DFT results

C21H14N2O3 (P21, monoclinic)
functional: r²SCAN
r2SCAN band gap without spin-orbit coupling: 2.91 eV

AgPtSbS3 (P212121, orthorhombic)
functional: r²SCAN
mean Bader basin volume V_Bader of Ag: 20.6 Å3
mean Bader basin volume V_Bader of Pt: 21.5 Å3
mean Bader basin volume V_Bader of Sb: 23.6 Å3
mean Bader basin volume V_Bader of S: 22.5 Å3

C6H10S2 (P21/c)
functional: r²SCAN+rVV10
mean Bader effective charge QB of C: -0.08 e
mean Bader effective charge QB of H: 0.06 e
mean Bader effective charge QB of S: -0.05 e

FeP2O7 (P21/c, monoclinic)
functional: r²SCAN+U
Fe 3d orbital occupancy per atom: 5.6
occupied Fe 3d band center relative to the Fermi level: -5.64 eV
P 3p orbital occupancy per atom: 1.0
occupied P 3p band center relative to the Fermi level: -5.26 eV
O 2p orbital occupancy per atom: 5.0
occupied O 2p band center relative to the Fermi level: -2.95 eV

barium lead ytterbium oxide (Ba2PbYbO6) (P-1, triclinic)
functional: r²SCAN
shortest Yb–O bond length: 2.13 Å
shortest Pb–O bond length: 2.14 Å
shortest Ba–O bond length: 2.79 Å

palladium selenide (PdSe2) (C2/m, monoclinic)
functional: r²SCAN
formation energy per atom: -0.3 eV/atom

Mn2Ti3V(PO4)6 (P1, triclinic)
functional: r²SCAN+U
density of states effective mass for electrons: 17 m_0
300 K effective density of conduction-band states NC: 1.7e+21 per cm³
E(next same-spin CB) − E(lowest CB): 0.01 eV
density of states effective mass of holes: 17 m_0
valence-band effective DOS at 300 K: 1.7e+21 per cm³
splitting between the top valence band and the next same-spin band: 0.86 eV

MoCr4 (I4/m)
functional: r²SCAN
shortest Cr–Cr bond length: 2.59 Å
shortest Mo–Cr bond length: 2.59 Å

Ti-Rh-Zn compound TiRh2Zn (Fm-3m, cubic)
functional: r²SCAN
shortest Rh–Zn bond length: 2.62 Å
shortest Ti–Rh bond length: 2.62 Å

La2SnSi2 (P4/mbm)
functional: r²SCAN
N(EF) including spin-orbit coupling: 0.48 per eV per atom

Cs2Cd2Te2S (C2/m, monoclinic)
functional: r²SCAN+rVV10
shear modulus: 10.5 GPa
Young's modulus of elasticity: 27.1 GPa
transverse contraction ratio: 0.29
density: 5.01 g/cm³
bulk modulus: 21.1 GPa
universal anisotropy index (5G_V/GR + KV/KR − 6): 0.99

MnTa2NbS8 (Pmm2)
functional: r²SCAN+rVV10
shear modulus: 27.3 GPa
Young's modulus of elasticity: 69.3 GPa
transverse contraction ratio: 0.27
density: 5.55 g/cm³
bulk modulus: 38.3 GPa
universal anisotropy index (5G_V/GR + KV/KR − 6): 7.6

BaSrBiAt (R3m, rhombohedral)
functional: r²SCAN+rVV10
At 6p orbital occupancy per atom: 5.7
centroid of the occupied At 6p PDOS (E_VBM = 0): -3.60 eV

RbKPdSe2 (Imm2)
functional: r²SCAN+rVV10
EFG Vzz (Rb): 4.35 ×10²¹ V/m²
EFG asymmetry parameter η at the Rb site: 0.34
magnitude of the Rb quadrupole coupling constant: 14.1 MHz
highest ν_NQR(Rb): 7.16 MHz
EFG Vzz (K): 1.46 ×10²¹ V/m²
EFG asymmetry parameter η at the K site: 0.55

PbAsF5 (P1, triclinic)
functional: r²SCAN with spin–orbit coupling
bandgap (r2SCAN, SOC included): 4.37 eV

TiWAl6 (P4/mmm)
functional: r²SCAN
shortest Al–Al bond length: 2.69 Å
shortest Ti–Al bond length: 2.69 Å
shortest W–Al bond length: 2.69 Å

Pd9CuAl2 (P4/mmm)
functional: r²SCAN
ε″ (interband, 0.5 eV): 108
ε″ (interband, 0.75 eV): 64
ε″ (interband, 1 eV): 38
ε″ (interband, 1.25 eV): 27
ε″ (interband, 1.5 eV): 25
ε″ (interband, 2 eV): 22

ordered Hg0.2Cd0.8O (C2/m, monoclinic)
functional: r²SCAN
Hg 5d partial density of states at the Fermi level per eV per Hg atom: 0.037
Cd 4d partial density of states at the Fermi level per eV per Cd atom: 0.011
O 2p partial density of states at the Fermi level per eV per O atom: 0.085

rhodium iridium indium boride (Rh2IrInB) (P4/mmm, tetragonal)
functional: r²SCAN
average interband contribution to Im(ε) in the 800–2500 nm range: 20

YTiMnGe2 (I-4m2)
functional: r²SCAN
single-crystal elastic constant C11: 134 GPa
single-crystal elastic constant C12: 62.3 GPa
single-crystal elastic constant C13: 58.7 GPa
single-crystal elastic constant C33: 180 GPa
single-crystal elastic constant C44: 65.0 GPa
single-crystal elastic constant C66: 57.0 GPa

palladium copper boride (Pd3Cu2B) (Cmmm, orthorhombic)
functional: r²SCAN
Pd 4d orbital occupancy per atom: 9.3
occupied Pd 4d band center relative to the Fermi level: -3.46 eV
Cu 3d orbital occupancy per atom: 9.8
occupied Cu 3d band center relative to the Fermi level: -2.32 eV
B 2p orbital occupancy per atom: 2.3
occupied B 2p band center relative to the Fermi level: -5.09 eV

Mn-Co-Rh compound Mn3CoRh12 (P4/mmm, tetragonal)
functional: r²SCAN
DOS at the Fermi level: 1.00 per eV per atom

Ba2SnP2 (P21/c), 119Sn Mössbauer spectrum
functional: r²SCAN+rVV10
Sn Mössbauer isomer shift with respect to CaSnO3 or SnO2: 2.06 mm/s
ΔEQ(Sn): -1.77 mm/s
EFG Vzz (Sn): 20.5 ×10²¹ V/m²
EFG asymmetry parameter η at the Sn site: 0.50

CrMn4Ga (C2/m)
functional: r²SCAN
Cr 3d partial density of states at the Fermi level per eV per Cr atom: 0.69
Mn 3d partial density of states at the Fermi level per eV per Mn atom: 0.36
Ga 4s partial density of states at the Fermi level per eV per Ga atom: 0.048
Ga 4p partial density of states at the Fermi level per eV per Ga atom: 0.19

francium cobalt oxide (FrCo3O6) (C2/m, monoclinic)
functional: HSE
calculated min. direct gap: 2.69 eV
calculated Eg (with SOC): 2.63 eV

CdP6N12H4 (Cmce, orthorhombic)
functional: r²SCAN
CBM effective mass: 1.00 m_0

nickel vanadium telluride (NiVTe5) (Cmcm, orthorhombic)
functional: HSE
calculated energy gap: 0.0 eV

GaPO3Se (P1)
functional: r²SCAN
energy offset between the first and second valence bands: 1.06 eV

AgCl3 (R-3m)
functional: r²SCAN+rVV10
CBM effective mass: 0.47 m_0

CaNb(PO4)2 (C2/m, monoclinic)
functional: r²SCAN
formation energy per atom: -2.8 eV/atom

gallium chromium sulfide (GaCr5S8) (Cm, monoclinic)
functional: r²SCAN
volume: 18 A^3/atom

SrHgAs2O7 (P-1, triclinic)
functional: r²SCAN
energy offset between the first and second valence bands: 0.05 eV